Simulation summary

crystal & space group & system & theory & remark & result \\
\hline
AlNiGe & F-43m & - & HSEsol & - & D(E) averaged from about 0.2 eV below to about 0.2 eV above E$_F$ 0.270 states/eV per atom; Fermi velocity averaged over the Fermi surface 11.20 10⁵ m/s \\
In2Ga2PSb3 & R-3m & (11-20) surface, 7.9 Å film & HSE06 & doubtful & D(E) averaged from about 0.2 eV below to about 0.2 eV above E$_F$ 0.239 states/eV per atom \\
Ni$_2$As (111) & Fm-3m & 9.3-Å-thick slab & SOGGA & - & D(E) averaged from about 0.2 eV below to about 0.2 eV above E$_F$ 0.797 states/eV per atom \\
Al$_2$CuRu$_3$ & P-3m1 & - & rev-vdW-DF2 & - & D(E) averaged from about 0.2 eV below to about 0.2 eV above E$_F$ 1.058 states/eV per atom \\
TiHf$_2$Se$_4$Te$_2$ & Cm & 2D form, 1 monolayer & optB88-vdW & - & D(E) averaged from about 0.2 eV below to about 0.2 eV above E$_F$ 0.268 states/eV per atom \\
Zr$_3$N$_2$ (11-20) & R3m & 9.6-Å-thick slab & MVS & - & D(E) averaged from about 0.2 eV below to about 0.2 eV above E$_F$ 0.569 states/eV per atom \\
GaCu$_2$PtSc$_4$ (10-10) & R-3m & 4.0-Å-thick slab & r2SCAN & - & D(E) averaged from about 0.2 eV below to about 0.2 eV above E$_F$ 1.021 states/eV per atom \\
YRu2GeSi & I4mm & - & PBEsol & - & D(E) averaged from about 0.2 eV below to about 0.2 eV above E$_F$ 0.540 states/eV per atom; Voigt–Reuss–Hill shear modulus 72.58 GPa; modulus of elasticity (Hill average) 188.4 GPa; second-order elastic constant C$_{11}$ 247.0 GPa; second-order elastic constant C$_{12}$ 112.3 GPa; second-order elastic constant C$_{13}$ 113.0 GPa \\
ZnAgPdBa (11-20) & R3m & 4.5-Å-thick slab & rev-vdW-DF2 & - & D(E) averaged from about 0.2 eV below to about 0.2 eV above E$_F$ 0.471 states/eV per atom \\
Sn$_3$Ir$_2$ (010) & C2/c & 6.0-Å-thick slab & r2SCAN & - & D(E) averaged from about 0.2 eV below to about 0.2 eV above E$_F$ 0.403 states/eV per atom \\
Ti5Rh4Pt & P4/mmm & (110) surface, 4.1 Å film & HSE06 & - & D(E) averaged from about 0.2 eV below to about 0.2 eV above E$_F$ 0.704 states/eV per atom \\
GaIrSc (001) & Pnma & 7.5-Å-thick slab & r2SCAN & - & D(E) averaged from about 0.2 eV below to about 0.2 eV above E$_F$ 0.771 states/eV per atom \\
AlRu$_3$Ta$_4$ & P4/mmm & - & PBEsol & - & D(E) averaged from about 0.2 eV below to about 0.2 eV above E$_F$ 0.953 states/eV per atom; Voigt–Reuss–Hill shear modulus 70.37 GPa; modulus of elasticity (Hill average) 190.3 GPa; second-order elastic constant C$_{11}$ 357.7 GPa; second-order elastic constant C$_{12}$ 124.7 GPa; second-order elastic constant C$_{13}$ 172.2 GPa \\
RhLaSi$_2$ (001) & Cmcm & 8.4-Å-thick slab & HSE12s+SOC & - & D(E) averaged from about 0.2 eV below to about 0.2 eV above E$_F$ 0.432 states/eV per atom \\
LaGeI & P-3m1 & - & r2SCAN+D3(BJ)-ATM+SOC & - & D(E) averaged from about 0.2 eV below to about 0.2 eV above E$_F$ 0.316 states/eV per atom \\
PdRh$_4$Ta$_5$ (101) & P4/mmm & 8.4-Å-thick slab & PBEsol & - & D(E) averaged from about 0.2 eV below to about 0.2 eV above E$_F$ 0.859 states/eV per atom \\
BaLa2O2 & I4/mmm & (101) surface, 8.1 Å film & r2SCAN & - & D(E) averaged from about 0.2 eV below to about 0.2 eV above E$_F$ 0.884 states/eV per atom \\
AlAuTi & - & thin film exposing the (11-20) face, roughly 9 Å in thickness, outermost Al sites occupied by In & MVS & - & D(E) averaged from about 0.2 eV below to about 0.2 eV above E$_F$ 0.874 states/eV per atom \\
IrTi & - & thin film exposing the (010) face, ~8 Å slab cut parallel to the {110} planes of the tetragonal parent structure & PBEsol & - & D(E) averaged from about 0.2 eV below to about 0.2 eV above E$_F$ 1.017 states/eV per atom \\
Ge3O4 & - & (010) film, about 12 Å thick, with Se for the outermost O & optPBE-vdW & - & D(E) averaged from about 0.2 eV below to about 0.2 eV above E$_F$ 0.075 states/eV per atom \\
RhLaGe (001) & C2/m & 10.4-Å-thick slab & PBEsol & - & D(E) averaged from about 0.2 eV below to about 0.2 eV above E$_F$ 0.562 states/eV per atom \\
PtTa (110) & P4/mmm & 17.8-Å-thick slab & r2SCAN+SOC & - & D(E) averaged from about 0.2 eV below to about 0.2 eV above E$_F$ 0.623 states/eV per atom \\
Al$_2$CuPd$_2$Y$_3$Mg (010) & Amm2 & 18.5-Å-thick slab & HSE06 & - & D(E) averaged from about 0.2 eV below to about 0.2 eV above E$_F$ 0.539 states/eV per atom \\
VLaN$_2$ (10-10) & P3$_1$21 & 6.4-Å-thick slab & r2SCAN & - & D(E) averaged from about 0.2 eV below to about 0.2 eV above E$_F$ 0.458 states/eV per atom; spin polarization around the Fermi energy -14.43 %; largest on-site spin moment 1.126 μ_B \\
Zr3C2O & C2/m & (010) surface, 14.7 Å film & HSE06 & - & D(E) averaged from about 0.2 eV below to about 0.2 eV above E$_F$ 0.268 states/eV per atom \\
Li2PtAl & F-43m & - & PBEsol & - & D(E) averaged from about 0.2 eV below to about 0.2 eV above E$_F$ 0.338 states/eV per atom; Fermi velocity averaged over the Fermi surface 8.660 10⁵ m/s \\
NiPt$_2$W (100) & I4/mmm & 9.5-Å-thick slab & r2SCAN & - & D(E) averaged from about 0.2 eV below to about 0.2 eV above E$_F$ 0.667 states/eV per atom \\
AlTiN$_2$ (11-20) & R-3m & 4.3-Å-thick slab & r2SCAN & - & D(E) averaged from about 0.2 eV below to about 0.2 eV above E$_F$ 0.553 states/eV per atom \\
TiNi2CuAl2 & Amm2 & (010) surface, 8.5 Å film & LDA & - & D(E) averaged from about 0.2 eV below to about 0.2 eV above E$_F$ 0.682 states/eV per atom \\
ZnAgAu$_2$ (110) & P4/mmm & 8.3-Å-thick slab & BEEF-vdW & doubtful & D(E) averaged from about 0.2 eV below to about 0.2 eV above E$_F$ 0.315 states/eV per atom \\
CaY2Au2CuIn3 & Amm2 & (110) surface, 7.1 Å film & SOGGA & doubtful & D(E) averaged from about 0.2 eV below to about 0.2 eV above E$_F$ 0.546 states/eV per atom \\
NbCr & Pm-3m & (110) surface, 4.3 Å film & LDA & - & D(E) averaged from about 0.2 eV below to about 0.2 eV above E$_F$ 1.502 states/eV per atom; spin polarization around the Fermi energy -1.76 %; largest on-site spin moment 1.581 μ_B \\